{"formula": "tetragonal Ta9S5 (tantalum sulfide)", "sg": "P4/nmm", "xc": "DFT-r2SCAN", "shear modulus G [GPa]": 53, "Young's modulus (Y) [GPa]": 128}